We ran ωB97M-V//ωB97X-D3(BJ) on gaseous Si(CF3)4 (name: tetrakis(trifluoromethyl)silane) and found that its √⟨r²⟩ of the excess-electron orbital at the anion's equilibrium structure is 1.8 Å.
When gaseous CClBr2I (name: dibromochloroiodomethane) is calculated with ωB97M-V//ωB97X-D3(BJ), the √⟨r²⟩ of the excess-electron orbital at the anion's equilibrium structure is 2.2 Å.
When gaseous Ir(NMe2)3 (name: tris(dimethylamido)iridium) is calculated with ωB97M-V//ωB97X-D3(BJ), the √⟨r²⟩ of the excess-electron orbital at the anion's equilibrium structure is 1.9 Å.
When gaseous IrH(PF3)4 (name: hydridotetrakis(trifluorophosphine)iridium) is calculated with ωB97M-V//ωB97X-D3(BJ), the √⟨r²⟩ of the excess-electron orbital at the anion's equilibrium structure is 1.9 Å.
When gaseous GaMe(dmae) (name: (2-dimethylaminoethoxo)(methyl)gallium) is calculated with ωB97M-V//ωB97X-D3(BJ), the √⟨r²⟩ of the excess-electron orbital at the anion's equilibrium structure is 2.1 Å.
When gaseous AlMe(vinyl) (name: methyl(vinyl)aluminium) is calculated with ωB97M-V//ωB97X-D3(BJ), the √⟨r²⟩ of the excess-electron orbital at the anion's equilibrium structure is 2.2 Å.
We ran ωB97M-V//ωB97X-D3(BJ) on gaseous AlMe2(OMe) (name: methoxodimethylaluminium) (remark: the ion is at best metastable) and found that its √⟨r²⟩ of the excess-electron orbital at the anion's equilibrium structure is 2.6 Å.
When gaseous Fe(PF3)3 (name: tris(trifluorophosphine)iron) is calculated with ωB97M-V//ωB97X-D3(BJ) (remark: a ground state's spin is unsure), the √⟨r²⟩ of the excess-electron orbital at the anion's equilibrium structure is 2.1 Å.
We ran ωB97M-V//ωB97X-D3(BJ) on gaseous IrH(PF3)3 (name: hydridotris(trifluorophosphine)iridium) and found that its √⟨r²⟩ of the excess-electron orbital at the anion's equilibrium structure is 2.0 Å.
We ran ωB97M-V//ωB97X-D3(BJ) on gaseous Sn(O)Me2 (name: dimethyloxotin) and found that its √⟨r²⟩ of the excess-electron orbital at the anion's equilibrium structure is 2.1 Å.